c-silicon, Ge_Si, 1e20 neutral defects per cm³ at 300 K, in the relaxation time approximation; HSE06 (partly with r2SCAN force constants) + T-matrix and Boltzmann transport (remark: the same calculation in r2SCAN missed its lab check); phonon frequency at 50% cumulative lattice thermal conductivity: 1.7 THz; Λ_ph at 50% cumulative κ_ph: 1400 nm
gaseous SiHMe3, name: trimethylsilane; binary-encounter-Bethe (BEB) theory on Hartree-Fock orbitals with an ωB97M-V threshold (remark: not checked against measurements); maximum total ionisation cross section by electron impact: 12.6 Å²; electron energy at which the ionization cross section peaks: 70 eV
Li-V codoped zincblende AlN with 4.17% and 4.17% of the cations replaced, respectively, cell and ions relaxed to zero stress, single Al44Li2V2N48 SQS cell; DFT (r2SCAN) (remark: not checked against measurements; a structure has almost no gap, so the k-mesh may be too coarse); ΔE vs. wurtzite (B4): 79.2 meV per formula unit
m-ZrO2 (P21/c) with 12.5 cat.% Ce filling consecutive cation layers one by one along the polar phase's a axis, unstrained Zr28Ce4O64 supercell; HSE06 on r2SCAN+rVV10 geometries (remark: not checked against measurements); ΔE_HOMO relative to the polar Pca2_1 phase, aligned at the anions: -0.02 eV; CBM relative to the polar Pca21 phase's CBM, anion-aligned: 0.03 eV